Simulation summary

MoGa2Al in I4/mmm was studied in WC, where its N(E) within ~0.2 eV of E_F equals 0.887 states/eV per atom and its avg. Fermi velocity v_F equals 2.924 10⁵ m/s. RuB2 in Pmmn (+1% biaxial strain in the (100) plane) was studied in r²SCAN+SOC, where its N(E) within ~0.2 eV of E_F equals 0.185 states/eV per atom, its energy difference ΔE with respect to the unstrained lattice equals 3.671 meV/atom and its average in-plane normal stress (+ tensile, − compressive) equals 6.621 GPa. Ta2CN in P3m1 ((0001) plane strained biaxially by -2%) was studied in r2SCAN, where its N(E) within ~0.2 eV of E_F equals 0.535 states/eV per atom, its avg. Fermi velocity v_F equals 3.789 10⁵ m/s, its energy difference ΔE with respect to the unstrained lattice equals 10.75 meV/atom and its average in-plane normal stress (+ tensile, − compressive) equals -6.493 GPa. La2InSi in Amm2 was studied in LDA, where its N(E) within ~0.2 eV of E_F equals 1.050 states/eV per atom and its avg. Fermi velocity v_F equals 2.204 10⁵ m/s. Zr2Pd3Si in R-3m was studied in N12, where its N(E) within ~0.2 eV of E_F equals 1.441 states/eV per atom. LaPtZnAl2 in I4mm (same cell size and shape as SrPtZnAl2) was studied in WC, where its N(E) within ~0.2 eV of E_F equals 0.614 states/eV per atom. Within r²SCAN+SOC, Sc2AuZn in P4/mmm is found to have a N(E) within ~0.2 eV of E_F of 0.441 states/eV per atom and an avg. Fermi velocity v_F of 4.176 10⁵ m/s. Within r²SCAN+rVV10, Y3NiCu2Al3 in P-62m is found to have a N(E) within ~0.2 eV of E_F of 0.721 states/eV per atom.